Calculated properties

| Formula | System | Functional | Remark | C_Q(⁶⁷Zn) [MHz] |
|---|---|---|---|---|
| a-Ga-Zn-O (cation ratio Ga:Zn = 1:5) | Zn atom (bonded to 4 O at 1.94 to 2.13 Å) (the higher in coupling of 2 such), defect-free, quenched sample 3 | HSE06 on r2SCAN geometries | such values missed their lab check; a learned potential made the glass | 39.2 |
| a-Ga-Zn-O (cation ratio Ga:Zn = 1:2) | Zn atom (bonded to 4 O at 1.88 to 2.40 Å), defect-free, quenched sample 4 | HSE06 on r2SCAN geometries | such values missed their lab check; a learned potential made the glass | 48.2 |